With r2SCAN+U, we obtain for thulium orthoferrite (TmFeO₃) [Pnma] an rms displacement of Tm along the a axis at 298 K of 0.059 Å, an rms displacement of Tm along the b axis at 298 K of 0.075 Å, an rms displacement of Tm along c at 298 K of 0.068 Å, an rms displacement of Fe along the a axis at 298 K of 0.062 Å, an rms displacement of Fe along the b axis at 298 K of 0.062 Å and an rms displacement of Fe along c at 298 K of 0.063 Å. Calculations on Ag₂SrSi₂ [I4/mmm] with r²SCAN yield an rms displacement of Sr along c at 298 K of 0.092 Å, a root mean square atomic displacement (Sr, ⊥ c, 298 K) of 0.084 Å, an rms displacement of Ag along c at 298 K of 0.095 Å, a root mean square atomic displacement (Ag, ⊥ c, 298 K) of 0.103 Å, an rms displacement of Si along c at 298 K of 0.083 Å and a root mean square atomic displacement (Si, ⊥ c, 298 K) of 0.089 Å. Calculations on Sn₂MnSr₂O₈ [C2/m] with r2SCAN+U yield an rms displacement of Sn along the a axis at 298 K of 0.073 Å, an rms displacement of Sn along the b axis at 298 K of 0.058 Å, an rms displacement of Sn along c at 298 K of 0.066 Å, an rms displacement of O along the a axis at 298 K of 0.082 Å, an rms displacement of O along the b axis at 298 K of 0.079 Å and an rms displacement of O along c at 298 K of 0.083 Å. With r²SCAN, we obtain for Al₄Sr [I4/mmm] an rms displacement of Sr along c at 298 K of 0.110 Å, a root mean square atomic displacement (Sr, ⊥ c, 298 K) of 0.096 Å, an rms displacement of Al along c at 298 K of 0.092 Å and a root mean square atomic displacement (Al, ⊥ c, 298 K) of 0.109 Å. With r2SCAN+rVV10, we obtain for PtRb₂S₂ [Immm] an rms displacement of Rb along the a axis at 298 K of 0.123 Å, an rms displacement of Rb along the b axis at 298 K of 0.140 Å, an rms displacement of Rb along c at 298 K of 0.122 Å, an rms displacement of Pt along the a axis at 298 K of 0.072 Å, an rms displacement of Pt along the b axis at 298 K of 0.095 Å and an rms displacement of Pt along c at 298 K of 0.099 Å. Calculations on sodium calcium sulfate (Na₂Ca(SO₄)₂) [C2/c] with r²SCAN yield an rms displacement of Na along the a axis at 298 K of 0.139 Å, an rms displacement of Na along the b axis at 298 K of 0.152 Å, an rms displacement of Na along c at 298 K of 0.141 Å, an rms displacement of Ca along the a axis at 298 K of 0.097 Å, an rms displacement of Ca along the b axis at 298 K of 0.086 Å and an rms displacement of Ca along c at 298 K of 0.115 Å. With r²SCAN, we obtain for YCN₂F [Cmcm] an rms displacement of Y along the a axis at 298 K of 0.061 Å, an rms displacement of Y along the b axis at 298 K of 0.083 Å, an rms displacement of Y along c at 298 K of 0.073 Å, an rms displacement of C along the a axis at 298 K of 0.082 Å, an rms displacement of C along the b axis at 298 K of 0.072 Å and an rms displacement of C along c at 298 K of 0.076 Å. With r²SCAN, we obtain for HfNF [P2₁/c] an rms displacement of F along the a axis at 298 K of 0.082 Å, an rms displacement of F along the b axis at 298 K of 0.111 Å and an rms displacement of F along c at 298 K of 0.116 Å. With r²SCAN, we obtain for scandium arsenate (ScAsO₄) [Cmcm] an rms displacement of O along the a axis at 298 K of 0.088 Å, an rms displacement of O along the b axis at 298 K of 0.089 Å and an rms displacement of O along c at 298 K of 0.088 Å. With r²SCAN, we obtain for Al₃LiCs₂F₁₂ [R3̄m] an rms displacement of Cs along c at 298 K of 0.128 Å, a root mean square atomic displacement (Cs, ⊥ c, 298 K) of 0.154 Å, an rms displacement of Li along c at 298 K of 0.127 Å, a root mean square atomic displacement (Li, ⊥ c, 298 K) of 0.130 Å, an rms displacement of Al along c at 298 K of 0.088 Å and a root mean square atomic displacement (Al, ⊥ c, 298 K) of 0.074 Å. With r2SCAN+rVV10, we obtain for CdAg₂GeTe₄ [I4̄] an rms displacement of Te along c at 298 K of 0.147 Å and a root mean square atomic displacement (Te, ⊥ c, 298 K) of 0.140 Å. With r²SCAN, we obtain for double perovskite calcium magnesium tungstate an rms displacement of W along the a axis at 298 K of 0.056 Å, an rms displacement of W along the b axis at 298 K of 0.055 Å, an rms displacement of W along c at 298 K of 0.055 Å, an rms displacement of O along the a axis at 298 K of 0.080 Å, an rms displacement of O along the b axis at 298 K of 0.079 Å and an rms displacement of O along c at 298 K of 0.080 Å. With r2SCAN+rVV10, we obtain for TaS₄ [C2/c] an rms displacement of Ta along the a axis at 298 K of 0.102 Å, an rms displacement of Ta along the b axis at 298 K of 0.120 Å, an rms displacement of Ta along c at 298 K of 0.110 Å, an rms displacement of S along the a axis at 298 K of 0.124 Å, an rms displacement of S along the b axis at 298 K of 0.141 Å and an rms displacement of S along c at 298 K of 0.132 Å.